Simulation summary

Q: What does DFT-r2SCAN give for Al at the Σ11 (113)[1-10] symmetric tilt grain boundary of fcc Cu (substituting on the most open Cu site, one solute atom per 0.85 nm²) (remark: this method missed its lab check)?
A: The solute binding energy relative to a substitutional site in bulk Cu, negative if bound is -0.10 eV.